Computed values

CrB on 4H-SiC(000-1) | r2SCAN with HSE06 band edges (remark: this method failed its lab check) | electron Schottky barrier 1.01 eV | hole Schottky barrier 2.13 eV
hexagonal Hf (10-11) on a cubic ZnSe (110) substrate | r2SCAN+rVV10 with HSE06 band edges (remark: this method failed a lab check: a barrier's change between two metals on one substrate) | electron Schottky barrier 0.23 eV | hole Schottky barrier 2.11 eV
Sn (100)/CaF$_{2}$ (111) interface | r2SCAN+rVV10 with HSE06 band edges | electron Schottky barrier 3.87 eV
Cmcm NbB(010) on P-4m2 InGaAs2(112) [zincblende (110)] | r2SCAN+rVV10 with HSE06 band edges (remark: this method failed a lab check: a barrier's change between two metals on one substrate) | electron Schottky barrier 0.17 eV | hole Schottky barrier 0.39 eV
VPd$_{3}$/β-Ga$_{2}$O$_{3}$ (100) contact | r2SCAN with HSE06 band edges (remark: this method failed its lab check) | electron Schottky barrier 0.63 eV | hole Schottky barrier 3.56 eV
selenium replacing silicon at the interface between TiN(001) and Si(001), impurity sheet density 1.35×10¹⁴ cm⁻² | DFT (r2SCAN) (remark: a lone dopant may differ; an idealized interface; this method failed its lab check) | electron Schottky barrier height 0.58 eV | p-type SBH 0.20 eV
V$_{3}$Pt/AlP (110) contact | r2SCAN with HSE06 band edges (remark: this method failed its lab check) | electron Schottky barrier 1.07 eV | hole Schottky barrier 1.19 eV
SnP$_{3}$/6H-SiC (000-1) contact | r2SCAN with HSE06 band edges (remark: this method failed its lab check) | electron Schottky barrier 0.71 eV | hole Schottky barrier 2.20 eV